Calculated properties

crystal & symmetry & case & theory & remark & average nearest-neighbor distance [angstrom] & vertical distance between the film's topmost and bottommost nuclei [angstrom] & shortest interatomic contact [angstrom] \\
\hline
layered LiCoO2 & R-3m & (11-20) surface, 5.6 Å film & DFT-PBEsol & - & 1.867 & 4.082 & 1.836 \\
FeSeS(100) surface & No. 31 & film thickness 8.6 Å & DFT-PBEsol & doubtful & 2.171 & 7.138 & 2.069 \\